When Co incorporated on the Al sublattice in Al4 As1 Sb3 in P$\bar{4}$3m (an ordered alloy) is calculated with r²SCAN+rVV10, the distance between Co and its nearest neighbor As in the 0 charge state is 2.38 Å, the off-center distance of the Co dopant, charge state 0 is 0.08 Å, the distance between Co and its nearest neighbor As in the -1 charge state is 2.40 Å and the off-center distance of the Co dopant, charge state -1 is 0.04 Å.